Computed values

At the DFT-r2SCAN level, phosphorus on the carbon site (site 5 of 6) in trigonal HfTa2Nb3C6 (space group No. 156) (substituted fraction x = 1/24) shows a lattice constant a of 3.200 Å, a lattice constant c of 15.71 Å, a mean distance from the doped site to its 6 nearest neighbours of 2.449 Å and a change in volume per atom of 1.941 %.
At the GAM level, tetragonal NbRuN (space group No. 129) shows a calculated band gap of 0.00 eV.
At the DFT-HSE06 level, a neutral O vacancy (site 8 of 8) in CsH5P2O8 (space group P-1) (32-atom cell, from the pure elements) shows a formation energy of 3.24 eV.
According to HSEsol, the (001) tetragonal PdNi4Cu4 surface (space group No. 139) (t_film = 5.3 Å) has a density of states within about 0.2 eV of the Fermi level of 0.232 states/eV per atom, a spin polarisation near the Fermi level of -2.04 % and a largest spin moment on one atom of 0.983 μB.
At the DFT-HSE06 level, monoclinic HfTi3Ni4Ga2Bi2 (space group No. 5) shows a mean distance from Hf to its 10 nearest neighbours of 2.799 Å and a mean distance from Ti to its 10 nearest neighbours of 2.778 Å.
According to DFT-PBEsol, the (001) monoclinic CoCu2 surface (space group No. 10) (t_film = 18.5 Å) has a net magnetic moment of 0.53 μB/atom.
According to DFT-r2SCAN, the (10-10) trigonal Y2HfN3 surface (space group No. 164) (t_film = 8.6 Å) has a calculated band gap of 0.00 eV.
According to DFT-r2SCAN, B2 VRu (space group Pm-3m) (remark: doubtful: a missing or small moment may come from starting with too little spin, or none) has a density of states within about 0.4 eV of the Fermi level of 1.552 states/eV per atom.
According to r²SCAN+SOC, Ca substituting for Lu in LuCuSi (space group P63/mmc) (1 in 8) has a density of states within about 0.4 eV of the Fermi level of 0.285 states/eV per atom.
At the r²SCAN+rVV10 level, trigonal Nb5WC3 (space group No. 156) shows a density of states within about 0.4 eV of the Fermi level of 0.389 states/eV per atom.
At the DFT-HSE06 level, the (010) monoclinic Mg2CdHgSe4 surface (space group No. 8) (t_film = 6.4 Å) shows a mean distance to the nearest neighbour of 2.552 Å, a distance between the film's outermost nuclei of 4.711 Å and a shortest distance between two atoms of 2.496 Å.
At the MS-PBEl level, a neutral indium self-interstitial in tetragonal Ca2AgIn5 (space group No. 139) (supercell of 32 atoms) shows a density of states within about 0.4 eV of the Fermi level of 0.412 states/eV per atom.
According to DFT-HSE06, the (100) tetragonal In4AlP3Sb2 surface (space group No. 119) (t_film = 8.6 Å) has a calculated smallest direct gap of 1.437 eV.
At the DFT (LDA) level, Rb3RhF6 (space group P-3m1) shows a calculated band gap of 2.11 eV.
According to DFT-r2SCAN, monoclinic NiPdAl2 (space group No. 4) has a volume of 13.3 Å³/atom.
At the DFT-r2SCAN level, tetragonal Sc2NiIn (space group No. 123) shows a lattice constant a of 3.213 Å and a lattice constant c of 7.349 Å.